DFT results

According to ensemble Monte Carlo (on r2SCAN's valleys corrected by HSE06, with an input set by hand), ZnBa2As2 [Ibam] (bands: hse06, direction: fastest, kelvin: 300, field: 100, length: 50, screening: 0.022) (remark: with an input chosen by hand) has a μ_e along the field (Monte Carlo) of 110 cm²/(V s).
According to ensemble Monte Carlo (on r2SCAN's valleys corrected by HSE06, with an input set by hand), ZnCu2SiSe2S2 [C2] (bands: hse06, direction: fastest, kelvin: 300, field: 100, length: 50, height: 0.15) (remark: with an input chosen by hand) has a μ_e along the field (Monte Carlo) of 710 cm²/(V s).
At the ensemble Monte Carlo (on r2SCAN's valleys corrected by HSE06) level, ZnCdMg2O4 [I-42m] shows a μ_e along the field (Monte Carlo) of 340 cm²/(V s), a mean electron energy ⟨E⟩ (F = 300 kV/cm) of 0.428 eV, a mean electron velocity over the first 50 nm of travel (E = 300 kV/cm) of 2.16 10⁷ cm/s and an electron drift velocity at 300 kV/cm of 2.39 10⁷ cm/s.